DFT results

formula	space group	system	method	length of the most stretched Ca–F bond at 0% tensile strain [Å]	length of the most stretched Ca–F bond at 1% tensile strain [Å]	length of the most stretched Ca–F bond at 2.5% tensile strain [Å]	length of the most stretched Ca–F bond at 5% tensile strain [Å]	length of the most stretched Ca–F bond at 7.5% tensile strain [Å]	length of the most stretched Ca–F bond at 10% tensile strain [Å]
calcium difluoride (CaF2)	Fm-3m	CaF2 prototype, tensile axis ∥ [111], all other σ_ij = 0	r2SCAN meta-GGA	2.353	2.372	2.400	2.453	2.511	2.572